{"compound": "ordered Cs0.5Rb0.5Au", "space_group": "P4/mmm, #123", "method": "PET-MAD-S 1.6 (machine-learned potential)", "energy of mixing ΔE_mix (reference states: CsAu and RbAu, both in space group Pm-3m) [meV per atom]": 6.446}